Calculated properties

At the r²SCAN+rVV10 level, rhombohedral Bi₈Te₉ (bismuth telluride) (space group R-3m, no. 166) shows a mean Bader atomic volume of bismuth of 29.6 Å^3 and a mean Bader atomic volume of tellurium of 39.7 Å^3.

At the r²SCAN+rVV10 level, tetragonal Ba₂CaAg₃Sb₄ (barium calcium silver antimonide) (space group P-4m2, no. 115) shows a mean Bader atomic volume of barium of 28.9 Å^3, a mean Bader atomic volume of calcium of 14.9 Å^3, a mean Bader atomic volume of silver of 24.1 Å^3 and a mean Bader atomic volume of antimony of 35.5 Å^3.

At the r²SCAN+U level, orthorhombic CsCuPdF₅ (cesium copper palladium fluoride) (space group Imma, no. 74) shows a mean Bader atomic volume of cesium of 35.4 Å^3, a mean Bader atomic volume of copper of 8.7 Å^3, a mean Bader atomic volume of palladium of 18.1 Å^3 and a mean Bader atomic volume of fluorine of 14.1 Å^3.

At the r²SCAN+rVV10 level, trigonal Mo₃Te₂S₄ (space group P3m1, no. 156) shows a mean Bader atomic volume of molybdenum of 13.7 Å^3, a mean Bader atomic volume of tellurium of 28.3 Å^3 and a mean Bader atomic volume of sulfur of 22.7 Å^3.

According to DFT-r2SCAN, tetragonal intermetallic Zr₂NbPd₉ (space group P4/mmm, no. 123) has a mean Bader atomic volume of zirconium of 12.4 Å^3, a mean Bader atomic volume of niobium of 13.4 Å^3 and a mean Bader atomic volume of palladium of 16.8 Å^3.

According to DFT-r2SCAN, tetragonal intermetallic V₄Rh₅Pt₄ (space group I4/m, no. 87) has a mean Bader atomic volume of vanadium of 9.1 Å^3, a mean Bader atomic volume of rhodium of 15.2 Å^3 and a mean Bader atomic volume of platinum of 17.4 Å^3.

According to r²SCAN+rVV10, tetragonal Cs₂OsCl₆ (cesium osmium chloride) (space group I4/mmm, no. 139) has a mean Bader atomic volume of cesium of 34.7 Å^3, a mean Bader atomic volume of osmium of 13.7 Å^3 and a mean Bader atomic volume of chlorine of 29.2 Å^3.

According to DFT-r2SCAN, tetragonal Au₂AgGe (gold silver germanide) (space group P4/mmm, no. 123) has a mean Bader atomic volume of gold of 19.8 Å^3, a mean Bader atomic volume of silver of 15.9 Å^3 and a mean Bader atomic volume of germanium of 15.5 Å^3.